DFT results

HSE06 run on ZnCd2HgSe4 (#8) finished: electron effective mass = 0.09 m_e
LDA run on Mg2CuGaSe4 (#121) finished: electron effective mass = 0.11 m_e
r2SCAN run on Ca2SiGeO6 (Fm-3m) finished: electron effective mass = 0.32 m_e
r2SCAN run on RbMgSbCl6 (#149) finished: electron effective mass = 1.44 m_e